DFT-PBEsol run on BiCu2SbS2F4 [Amm2, #38] finished: formation energy from the elements = -1.27 eV per atom
WC run on Tl2CdGeS4 [I-42m] finished: hole conductivity effective mass (directional harmonic mean) = 0.764 m₀
DFT-r2SCAN run on Ge3Si2C [Cm, #8], at 6 GPa finished: a = 12.09 angstrom, b = 3.558 angstrom, c-axis length = 5.139 angstrom, density = 4.746 g/cm³, average nearest-neighbor distance ⟨dNN⟩ = 2.104 angstrom, minimum distance from Ge to its nearest neighbors = 1.989 angstrom
HSE06+D3 run on C8H16N2O8S2 [P-1, #2], -1.5% axial strain in the [001] direction (remark: doubtful) finished: average electron effective mass = 3.77 m₀
DFT-HSE06 run on AlScGa4Y2N8 [Amm2, #38] finished: calculated minimum vertical band gap = 3.058 eV, median of the optical transition energies = 7.317 eV
DFT (LDA) run on Pd4VTi [C2/m, #12] (remark: doubtful: it includes the strain energy of another functional's geometry) finished: formation energy from the elements = -0.49 eV per atom
OFR2 run on CrVZrN3 [P3m1], +1.5% biaxial strain in the (0001) plane, other dimensions held (remark: doubtful) finished: magnetic moment per atom = 0.21 μB per atom
DD-RSH-CAM run on CH4N2Se [Pnma, #62], in the unit cell of CH4N2S finished: calculated band-gap energy = 5.60 eV
PET-MAD-S 1.6 (machine-learned potential) run on Ag2Au5Mg [I4/mmm, #139] finished: formation energy from the elements = -0.23 eV per atom
DFT-HSE06 run on InAl5As5Sb [Cm] finished: a = 13.67 angstrom, b = 4.117 angstrom, c-axis length = 11.66 angstrom, density = 4.175 g/cm³, average nearest-neighbor distance ⟨dNN⟩ = 2.484 angstrom, lattice angle β of the conventional cell = 115.3 degrees
PET-OMat-S (machine-learned potential) run on AlHgZr2 [Cmmm, #65] finished: θD^el = 261.1 K
PET-OMat-S (machine-learned potential) run on CoNi7Si2Ge2 [Pm], -2% biaxial strain in the (010) plane finished: ΔE vs. the undeformed cell = 6.797 meV per atom, mean in-plane normal stress in the tension-positive convention = -4.930 GPa
PET-OMat-S (machine-learned potential) run on Ge7Se6Te [C2/m, #12], at 1.5 GPa finished: mean atomic volume = 22.8 A^3/atom
DFT-r2SCAN run on Pt3Pd5Mo4 [C2, #5] finished: formation energy from the elements = -0.22 eV per atom
DFT-HSE06 run on Cu2Co3Ho [P6/mmm, #191] finished: calculated band-gap energy = 0.00 eV
DFT-PBEsol run on Mo2W2SSe7 [P3m1, #156], (0001) biaxial strain, ε∥ = +1.5%, ε⊥ = 0 (remark: doubtful: the gap is so narrow that the bands may be inverted) finished: hole conductivity effective mass (directional harmonic mean) = 1.006 m₀